Calculated properties

Within MACE-MPA-0 (machine-learned potential), AuCu3Sn4 in C2/m, no. 12 is found to have a bulk modulus of 71 GPa.